DFT results

- Ta(NMe2)5 adsorbed on TiN(111), with a full layer of NH in the places of the next N, molecularly adsorbed at 0.68 per nm²: r²SCAN+rVV10 (remark: not checked against measurements; an idealized termination) ΔE_ads (negative means binding) -0.85 eV
- pseudomorphic Al overlayer on Ag(100): DFT-PBEsol (remark: the same calculation in r2SCAN+rVV10 missed its lab check on wetting) per-atom energy of deposited monolayer 1 relative to the unstrained bulk metal (negative if the film wets the substrate) 0.04 eV, incremental formation energy per atom of layer 2 vs. unstrained bulk metal -0.17 eV, incremental formation energy per atom of layer 3 vs. unstrained bulk metal 0.05 eV, difference in surface energy between the 1 ML-covered and clean substrate, film atoms referenced to the bulk metal 0.08 J/m², binding energy per atom of the first monolayer relative to free atoms (positive = bound) 3.77 eV, energy per atom for the first ML to go subsurface, under the outermost substrate layer -0.35 eV
- amorphous oxide of In and Zn in the atomic ratio 1:3, Zn atom (neighbours O at 1.93, 1.94, 2.00 and 2.04 Å; nearest metal Zn at 2.99 Å; 4.14 Å from the defect) at an O vacancy holding two H (charge +1; as two H on metals; the missing O was bonded to 4 Zn; nearest metals Zn at 1.7 Å, Zn at 2.0 Å, Zn at 2.5 Å, Zn at 3.2 Å and Zn at 3.5 Å): LAK on r²SCAN geometries (remark: a learned potential made the glass; the structure isn't a minimum in HSE06; the isotropic part lacks core polarization; this form is never the stable one in HSE06) isotropic part of the ⁶⁷Zn hyperfine interaction -12.1 MHz, ⁶⁷Zn hyperfine principal value (smallest in magnitude) -9.1 MHz, ⁶⁷Zn hyperfine principal value (intermediate in magnitude) -11.8 MHz, ⁶⁷Zn hyperfine principal value (largest in magnitude) -15.5 MHz
- amorphous In-Ga-Zn oxide (In:Ga:Zn = 1:3:2), In atom (bonded to 6 O; 2.74 Å from the defect) at interstitial H (charge +1; as a hydroxyl; nearest metals Zn at 2.5 Å, In at 2.5 Å, Ga at 2.5 Å, Zn at 2.6 Å and In at 2.7 Å): HSE06 on r²SCAN geometries (remark: such values missed their lab check, which had only other elements; a learned potential made the glass) quadrupole coupling constant C_Q of ¹¹⁵In -212 MHz
- elementary step CCHC(C)O* + * → CCHCO* + C* on Ru(10-15): optB88-vdW//rev-vdW-DF2 (remark: the same calculation in rev-vdW-DF2 missed its lab check) barrier height from the adsorbed reactant to the transition state 1.25 eV
- gas-phase dissociative electron attachment e⁻ + Ru(allyl)I(CO)2 → RuI(CO)2⁻ + allyl: ωB97M-V//ωB97X-D3(BJ) (remark: not checked against measurements) thermochemical threshold at 0 K -0.14 eV
- zinc-blende GaP (F-43m), C on P's site, charge -1, no free-carrier scattering, 1e20 defects/cm³: HSE06 (partly with r²SCAN force constants) + T-matrix and Boltzmann transport (remark: the same calculation in r2SCAN missed its lab check on dopants that give free carriers; the defect's scattering is probably a little low) k_L (T = 300 K, boundary scattering length 20 nm) 7.28 W/m-K, k_L (T = 300 K, boundary scattering length 100 nm) 18.5 W/m-K, k_L (T = 300 K, boundary scattering length 1000 nm) 46.4 W/m-K
- gas-phase dissociative electron attachment e⁻ + Sb(vinyl)Cl2 → SbCl2⁻ + C2H3: CCSD(T)//ωB97X-D3(BJ) (remark: not checked against measurements; a ground state's spin is unsure) thermochemical threshold at 0 K 0.94 eV
- low-cristobalite SiO2 (101) facet terminated by single silanols at 4.9/nm², Hf atom (in C3H7Cl2HfO; bonded to O and 2 Cl, and to 2 O of the surface) of the adsorbed product of the step O-HfCl3* + iPrOH → O-HfCl2(OiPr)* + HCl (earlier: HfCl4 binds at O-H and loses Cl as HCl), surface coverage 0.61 nm⁻²: r²SCAN on r²SCAN+rVV10 geometries (remark: the product may have lower forms) ground-state Bader charge of Hf 2.50 e, QTAIM charge of Hf in the presence of the core hole, including the hole's charge 2.60 e, Bader electrons gained by the adsorbate upon core-hole creation (overestimates the charge transfer) 0.27
- ZnTe (F-43m), interstitial Cu, with the pure elements as reservoirs: r²SCAN+rVV10 with HSE06 band edges (remark: a lower state may be missing; not checked against measurements) defect formation energy E^f for a mid-gap Fermi level 1.58 eV, most stable charge state with the Fermi level at midgap 1 e
- O atom loss from gaseous SiOF(OH) to form SiF(OH): ωB97M-V//ωB97X-D3(BJ) (remark: not checked against measurements) energy required to break the bond at T = 0 K 5.35 eV
- Sr–Ag pair (neutral atoms, isolated), most stable electronic state found, E = 0 for the dissociated atoms: scalar-relativistic LDA (remark: not checked against measurements) two-body interaction energy at 1.3 Å separation 52.27 eV, two-body interaction energy at 1.4 Å separation 34.08 eV, two-body interaction energy at 1.5 Å separation 22.22 eV, two-body interaction energy at 1.6 Å separation 14.30 eV, two-body interaction energy at 1.8 Å separation 5.559 eV, two-body interaction energy at 2 Å separation 1.592 eV
- vacancy-compensated Mg-doped Pca2₁ HfO2, Mg on 3.12% of cation sites and vacancies on 1.56% of O sites, biaxially strained (0%) (111) film, single Hf31MgO63 SQS, coherent polarization reversal by exchange of the polar and nonpolar spacer layers: r²SCAN+rVV10 (remark: another path to the same state is lower) volume per cation site at the transition state 34.68 Å^3, computed E_g (at the transition state) 4.46 eV
- RuI2 adsorbed on Al-terminated RuAl(100): rev-vdW-DF2 net adsorbate charge (Bader partitioning of the electron density) -2.45 e, ΔΦ upon adsorption (1 adsorbate per 1.07 nm²) 1.26 eV, highest adsorbate normal-mode frequency (harmonic approximation) 176 1/cm
- elementary step Al(CH3)3I* + * → Al(CH3)3* + I* on Mo(111): optB88-vdW//rev-vdW-DF2 (remark: the same calculation in rev-vdW-DF2 missed its lab check) barrier height from the adsorbed reactant to the transition state 0.20 eV
- amorphous indium gallium zinc oxide with an atomic ratio of In:Ga:Zn = 1:3:6, O atom (bonded to 3 Ga and 1 Zn; to 2 Ga and 1 Zn without the defect; 2.95 Å from the defect) at an O vacancy (charge 0; the missing O was bonded to 1 Ga and 3 Zn; nearest metals Zn at 1.5 Å, Zn at 1.6 Å, Zn at 1.9 Å, Ga at 2.6 Å and Zn at 3.1 Å): HSE06 on r²SCAN geometries (remark: such values missed their lab check; a learned potential made the glass; includes a lasting rearrangement of the glass) ¹⁷O quadrupole coupling constant (C_Q) -3.91 MHz